We ran r²SCAN with HSE06's shift on amorphous SiAlON (33.4 at.% Si, 4.1 at.% Al, 41.2 at.% O and 21.2 at.% N) (remark: a learned potential made the glass) and found that its computed optical band gap E_g from the Tauc plot is 5.64 eV and its RI at 633 nm is 1.680.
We ran r²SCAN+rVV10 on amorphous Sb36Ge22P11S31 (remark: a learned potential made the glass) and found that its dens. is 4.508 g cm⁻³, its modulus of elasticity in tension is 32.1 GPa, its mean coordination number (MCN) is 2.95, its mean nearest-neighbour bond distance is 2.531 Å and its energy of formation from the elements is -0.0287 eV atom⁻¹.
When amorphous Fe4Co3B3 is calculated with DFT-r2SCAN (remark: a learned potential made the glass), the dens. is 7.534 g cm⁻³, the mean coordination number (MCN) is 12.0, the mean nearest-neighbour bond distance is 2.390 Å and the energy of formation from the elements is -0.0368 eV atom⁻¹.
We ran r²SCAN+rVV10 on amorphous Sb-Se-Ge (30 at.% Se and 28 at.% Ge, balance Sb) (remark: a learned potential made the glass) and found that its dens. is 5.481 g cm⁻³, its modulus of elasticity in tension is 34.5 GPa, its mean coordination number (MCN) is 3.07, its mean nearest-neighbour bond distance is 2.655 Å and its energy of formation from the elements is -0.00562 eV atom⁻¹.
When amorphous S-Te-Ge (36 at.% Te and 16 at.% Ge, balance S) is calculated with r²SCAN with HSE06's shift (remark: a learned potential made the glass; this method failed a lab check: Tauc gap, between like materials), the computed optical band gap E_g from the Tauc plot is 0.988 eV.
When amorphous Hf76Si17Al7 oxide is calculated with DFT-r2SCAN (remark: a learned potential made the glass), the ε(0) is 14.8.
When amorphous Sb-Te (49 at.% Te, balance Sb) is calculated with r²SCAN with HSE06's shift (remark: a learned potential made the glass), the RI at 1550 nm is 5.429.
When amorphous Al36B31Mg17Zr16 oxynitride with 8% N is calculated with DFT-r2SCAN (remark: a learned potential made the glass), the ε(0) is 9.84.
When amorphous Ge2As3Te5 is calculated with r²SCAN with HSE06's shift (remark: a learned potential made the glass), the RI at 1550 nm is 4.196.
We ran r²SCAN with HSE06's shift on amorphous Zr-doped TiO2 (12 cation % Zr) (remark: a learned potential made the glass) and found that its computed optical band gap E_g from the Tauc plot is 4.08 eV and its RI at 633 nm is 2.387.
When amorphous Ge20Ga8Te56Se16 is calculated with r²SCAN with HSE06's shift (remark: a learned potential made the glass; this method failed a lab check: Tauc gap, between like materials), the computed optical band gap E_g from the Tauc plot is 0.668 eV.
When amorphous Ti60Nb40 oxide is calculated with DFT-r2SCAN (remark: a learned potential made the glass), the ε(0) is 28.1.